Compound, Case, Method, Remark, Isotropic hyperfine coupling constant of ¹⁷⁷Hf [MHz], Axial part (A∥ − A_iso)/2 of the ¹⁷⁷Hf hyperfine tensor [MHz]
baddeleyite-type HfO2, "Hf self-interstitial, charge +1, spin 1/2, about C1 symmetry, nucleus: Hf with 7 O at 2.11 to 2.26 Å and 1 Hf at 2.72 Å, 2.72 Å from the atom with the most spin", DD-PBE0 on HSE06 geometries, "hardly checked against measurements for such a metal; the orbital term is left out, and may be large; the isotropic part lacks core polarization", 82.4, 12.8